Computed values

Al2GeMgP4 (I-4, no. 82)
functional: r2SCAN meta-GGA
E_form: -0.54 eV atom⁻¹

BeGeLa (P6_3/mmc, no. 194)
functional: r2SCAN meta-GGA
E_form: -0.69 eV atom⁻¹